{"compound": "Nb2VMo", "space_group": "C2", "method": "DFT-LDA", "remark": "doubtful: it includes the strain energy of another functional's geometry", "energy of mixing from V3Mo and Nb3Mo in the Immm structure [meV/atom]": 38.33}